Crystal  System  Method  Remark  XPS chemical shift ΔEb of the In 3d level relative to its mean in the defect-free film [eV]
InGaZnO4 quenched into the amorphous state at 270 K ps⁻¹  In atom (neighbours O at 2.10, 2.17, 2.20, 2.23, 2.24 and 2.32 Å; nearest metal Zn at 2.96 Å; 2.81 Å from the defect) at interstitial H (charge +1; as a hydroxyl; nearest metals Zn at 2.4 Å, Zn at 2.5 Å, Ga at 2.6 Å, In at 2.8 Å and Zn at 2.8 Å)  r2SCAN ΔSCF  not checked against measurements; a learned potential made the glass; includes a lasting rearrangement of the glass; without the cell's charged background, about 0.2 eV higher per unit of positive charge  0.17